ordered AlP$_{0.4}$As$_{0.6}$ (space group I$\bar{4}$m2)
functional: r2SCAN+D3(BJ)
ΔE$_f$: -0.6 eV atom⁻¹

TiAlTa2C4 (space group P2/m)
functional: HSEsol
electronic DOS in a window of about ±0.2 eV centered on the Fermi energy: 0.155 states/eV per atom

ordered Al$_{0.6}$Ga$_{0.4}$As (space group R3m)
functional: MACE-MPA-0 (machine-learned potential)
remark: without LO-TO splitting
ω$_{max}$(Γ): 339 cm^-1

Al$_5$IrLa (space group P4/mmm)
functional: PBEsol
C$_{33}$: 197.6 GPa
C$_{44}$: 67.52 GPa
ν$_H$: 0.218
longitudinal sound speed in the polycrystalline material: 5.697 km s⁻¹
isotropic aggregate V$_S$: 3.420 km s⁻¹
elastic Debye temperature θ$_D$: 421.8 K

Cu$_2$RhPt (space group Cmmm), using the PtAgCu$_2$ cell parameters
functional: HISS
magnetic moment: 0.4 μB per atom

Ga2AlPSb2 (space group P3m1), +2% biaxial strain in the (10-10) plane
functional: PET-OMat-S (machine-learned potential)
strain energy per atom: 6.950 meV/atom
average in-plane stress (tensile positive): 2.029 GPa

K$_2$HOCl (space group P2$_1$/m)
functional: HSE06
calculated lowest direct band-gap energy E$_{dir}$: 5.511 eV

NbFePb$_2$O$_6$ (space group P4/mmm)
functional: PBEsol
remark: doubtful
lowest zone-centre optic mode frequency (negative when imaginary): -35.94 cm^-1

Ni$_2$AuSi (space group I4/mcm)
functional: PBEsol
electron-phonon resistivity at 300 K: 20 micro-ohm cm

LaSeS (space group Cm)
functional: PET-OMat-S (machine-learned potential)
K$_0$: 43 GPa

GaHf$_2$C (space group P6$_3$/mmc)
functional: r2SCAN+SOC
ΔE$_f$: -0.9 eV atom⁻¹

AlZn$_2$Ba$_2$ (space group Immm)
functional: PBEsol
atomic volume: 29 Å3/atom

ordered Ge$_{0.125}$Si$_{0.875}$ (space group P$\bar{4}$m2), +1.5% (001) biaxial strain
functional: PBEsol0
calculated lowest direct band-gap energy E$_{dir}$: 1.657 eV

Pt$_8$Co (space group I4/mmm)
functional: PBEsol
C$_{13}$: 234.0 GPa
C$_{33}$: 369.9 GPa
C$_{44}$: 119.7 GPa
largest local magnetic moment (spin contribution): 2.112 μB
ν$_H$: 0.346
longitudinal sound speed in the polycrystalline material: 4.462 km s⁻¹

Zn$_2$HgCa$_3$Te$_6$ (space group P3m1)
functional: AK13
orientationally averaged effective hole mass (harmonic average): 0.401 m_e

CdYCsI$_6$ (space group P312)
functional: PBEsol
atomic volume: 49 Å3/atom